We ran r2SCAN on CsLa2Na3O12Ru2 (space group P-4m2) (remark: doubtful: the cell and its end members may not have kept one structure) and found that its mixing enthalpy with respect to Fm-3m Cs2LaRuO6 and Fm-3m Na2LaRuO6 is 0.814 meV/atom.